According to r2SCAN shifted to the HSE06 gap, CsRb2AcF6 (space group C2/m) has an onset of direct absorption at 1 per μm of 7.80 eV, a computed onset above band gap of 0.62 eV, an onset of direct absorption at 10 per μm of 8.81 eV, a direct absorption at 589 nm of 0.00 per μm and an efficiency of an ideal solar cell 0.5 μm thick by direct absorption of 0.0 %.
According to r2SCAN shifted to the HSE06 gap, TlGdCu₂F₈ (space group I422, tetragonal) has an onset of direct absorption at 1 per μm of 3.86 eV, a computed onset above band gap of 0.06 eV, an onset of direct absorption at 10 per μm of 3.94 eV, a direct absorption at 589 nm of 0.00 per μm and an efficiency of an ideal solar cell 0.5 μm thick by direct absorption of 0.2 %.
At the r2SCAN shifted to the HSE06 gap with spin–orbit coupling level, Rb₄Ac₃BiS₈ (space group R3̄m, rhombohedral) shows an onset of direct absorption at 1 per μm of 2.92 eV, a computed onset above band gap of 0.02 eV, an onset of direct absorption at 10 per μm of 2.98 eV, a direct absorption at 589 nm of 0.00 per μm and an efficiency of an ideal solar cell 0.5 μm thick by direct absorption of 5.6 %.
At the r2SCAN shifted to the HSE06 gap level, CaMnSe₂ (space group P3̄m1, trigonal) shows an onset of direct absorption at 1 per μm of 3.00 eV, a computed onset above band gap of 0.38 eV, an onset of direct absorption at 10 per μm of 3.27 eV, a direct absorption at 589 nm of 0.00 per μm and an efficiency of an ideal solar cell 0.5 μm thick by direct absorption of 4.5 %.
According to r2SCAN shifted to the HSE06 gap, Pm₃AuO₆ (space group P1̄, triclinic) (remark: 4f levels left out) has an onset of direct absorption at 1 per μm of 3.70 eV, a computed onset above band gap of 0.25 eV, an onset of direct absorption at 10 per μm of 4.21 eV, a direct absorption at 589 nm of 0.00 per μm and an efficiency of an ideal solar cell 0.5 μm thick by direct absorption of 0.7 %.
According to r2SCAN shifted to the HSE06 gap, Pb₂YSbO₆ (space group C2/c, monoclinic) has an onset of direct absorption at 1 per μm of 3.99 eV, a computed onset above band gap of 0.04 eV, an onset of direct absorption at 10 per μm of 4.53 eV, a direct absorption at 589 nm of 0.00 per μm and an efficiency of an ideal solar cell 0.5 μm thick by direct absorption of 0.0 %.
According to r2SCAN shifted to the HSE06 gap, Ga₃O₃(AsO₄) (space group R3m, rhombohedral) has an onset of direct absorption at 1 per μm of 4.75 eV, a computed onset above band gap of 0.11 eV, an onset of direct absorption at 10 per μm of 5.96 eV, a direct absorption at 589 nm of 0.00 per μm and an efficiency of an ideal solar cell 0.5 μm thick by direct absorption of 0.0 %.
At the r2SCAN+rVV10 shifted to the HSE06 gap level, Cs3Sr2SnBr9 (space group P-3m1) shows an onset of direct absorption at 1 per μm of 4.29 eV, a computed onset above band gap of 0.18 eV, an onset of direct absorption at 10 per μm of 4.41 eV, a direct absorption at 589 nm of 0.00 per μm and an efficiency of an ideal solar cell 0.5 μm thick by direct absorption of 0.0 %.
At the r2SCAN+rVV10 shifted to the HSE06 gap level, C₁₂H₁₂BIN₂O₃ (space group P1̄, triclinic) shows an onset of direct absorption at 1 per μm of 3.72 eV, a computed onset above band gap of 0.17 eV, an onset of direct absorption at 10 per μm of 4.60 eV, a direct absorption at 589 nm of 0.00 per μm and an efficiency of an ideal solar cell 0.5 μm thick by direct absorption of 0.6 %.
At the r2SCAN+rVV10 shifted to the HSE06 gap level, (NH₄)₂SnP₄O₁₃ (space group P1̄, triclinic) shows an onset of direct absorption at 1 per μm of 6.57 eV, a computed onset above band gap of 0.27 eV, an onset of direct absorption at 10 per μm of 7.26 eV, a direct absorption at 589 nm of 0.00 per μm and an efficiency of an ideal solar cell 0.5 μm thick by direct absorption of 0.0 %.
According to r2SCAN+U shifted to the HSE06 gap, Cs3UF8 (space group P63mc) has an onset of direct absorption at 1 per μm of 3.83 eV, a computed onset above band gap of 0.02 eV, an onset of direct absorption at 10 per μm of 6.21 eV, a direct absorption at 589 nm of 0.00 per μm and an efficiency of an ideal solar cell 0.5 μm thick by direct absorption of 0.1 %.
According to r2SCAN+U+rVV10 shifted to the HSE06 gap, C₁₈H₃₀Ni₂O₂₄Zn (space group C2, monoclinic) has an onset of direct absorption at 1 per μm of 4.81 eV, a computed onset above band gap of 0.31 eV, an onset of direct absorption at 10 per μm of 4.87 eV, a direct absorption at 589 nm of 0.00 per μm and an efficiency of an ideal solar cell 0.5 μm thick by direct absorption of 0.0 %.
At the r2SCAN+rVV10 shifted to the HSE06 gap level, C₁₅H₁₆ClNO₂S (space group P1̄, triclinic) shows an onset of direct absorption at 1 per μm of 4.46 eV, a computed onset above band gap of 0.01 eV, an onset of direct absorption at 10 per μm of 4.61 eV, a direct absorption at 589 nm of 0.00 per μm and an efficiency of an ideal solar cell 0.5 μm thick by direct absorption of 0.0 %.
At the r2SCAN+rVV10 shifted to the HSE06 gap level, TaF₅ (space group Pnma, orthorhombic) shows an onset of direct absorption at 1 per μm of 7.97 eV, a computed onset above band gap of 0.04 eV, an onset of direct absorption at 10 per μm of 8.62 eV, a direct absorption at 589 nm of 0.00 per μm and an efficiency of an ideal solar cell 0.5 μm thick by direct absorption of 0.0 %.
At the r2SCAN+U shifted to the HSE06 gap level, Ca₂FeTa₂O₈ (space group C2/c, monoclinic) shows an onset of direct absorption at 1 per μm of 3.58 eV, a computed onset above band gap of 0.20 eV, an onset of direct absorption at 10 per μm of 5.43 eV, a direct absorption at 589 nm of 0.00 per μm and an efficiency of an ideal solar cell 0.5 μm thick by direct absorption of 0.8 %.
At the r2SCAN shifted to the HSE06 gap with spin–orbit coupling level, RbIF2 (space group R-3m) shows an onset of direct absorption at 1 per μm of 5.80 eV, a computed onset above band gap of 2.58 eV, an onset of direct absorption at 10 per μm of 6.56 eV, a direct absorption at 589 nm of 0.00 per μm and an efficiency of an ideal solar cell 0.5 μm thick by direct absorption of 0.1 %.
According to r2SCAN+U+rVV10 shifted to the HSE06 gap, KNiIrCl₆ (space group P312, trigonal) has an onset of direct absorption at 1 per μm of 3.68 eV, a computed onset above band gap of 0.10 eV, an onset of direct absorption at 10 per μm of 4.01 eV, a direct absorption at 589 nm of 0.00 per μm and an efficiency of an ideal solar cell 0.5 μm thick by direct absorption of 0.6 %.
According to r2SCAN+rVV10 shifted to the HSE06 gap, PuHBr₂ (space group P6₃/mmc, hexagonal) has an onset of direct absorption at 1 per μm of 3.15 eV, a computed onset above band gap of 0.00 eV, an onset of direct absorption at 10 per μm of 3.22 eV, a direct absorption at 589 nm of 0.00 per μm and an efficiency of an ideal solar cell 0.5 μm thick by direct absorption of 2.5 %.
At the r2SCAN shifted to the HSE06 gap level, CaNbSbO₆ (space group P3̄1c, trigonal) shows an onset of direct absorption at 1 per μm of 4.78 eV, a computed onset above band gap of 0.36 eV, an onset of direct absorption at 10 per μm of 5.07 eV, a direct absorption at 589 nm of 0.00 per μm and an efficiency of an ideal solar cell 0.5 μm thick by direct absorption of 0.0 %.
At the r2SCAN shifted to the HSE06 gap level, Sr2GeO4 (space group I4/mmm) shows an onset of direct absorption at 1 per μm of 5.04 eV, a computed onset above band gap of 0.44 eV, an onset of direct absorption at 10 per μm of 5.61 eV, a direct absorption at 589 nm of 0.00 per μm and an efficiency of an ideal solar cell 0.5 μm thick by direct absorption of 0.0 %.
At the r2SCAN shifted to the HSE06 gap level, EuClF (space group P4/nmm, tetragonal) shows an onset of direct absorption at 1 per μm of 3.25 eV, a computed onset above band gap of 0.13 eV, an onset of direct absorption at 10 per μm of 4.47 eV, a direct absorption at 589 nm of 0.00 per μm and an efficiency of an ideal solar cell 0.5 μm thick by direct absorption of 2.4 %.
According to r2SCAN shifted to the HSE06 gap, TlHgAlF₆ (space group Imma, orthorhombic) has an onset of direct absorption at 1 per μm of 4.53 eV, a computed onset above band gap of 0.24 eV, an onset of direct absorption at 10 per μm of 4.69 eV, a direct absorption at 589 nm of 0.00 per μm and an efficiency of an ideal solar cell 0.5 μm thick by direct absorption of 0.0 %.
At the r2SCAN+rVV10 shifted to the HSE06 gap level, C₁₆H₂₂N₂O₂₀P₄Zn₃ (space group P1̄, triclinic) shows an onset of direct absorption at 1 per μm of 4.34 eV, a computed onset above band gap of 0.03 eV, an onset of direct absorption at 10 per μm of 5.03 eV, a direct absorption at 589 nm of 0.00 per μm and an efficiency of an ideal solar cell 0.5 μm thick by direct absorption of 0.0 %.
According to r2SCAN shifted to the HSE06 gap, Rb₂Na₄P₆O₁₈·6H₂O (space group P1̄, triclinic) has an onset of direct absorption at 1 per μm of 7.67 eV, a computed onset above band gap of 0.61 eV, an onset of direct absorption at 10 per μm of 8.86 eV, a direct absorption at 589 nm of 0.00 per μm and an efficiency of an ideal solar cell 0.5 μm thick by direct absorption of 0.0 %.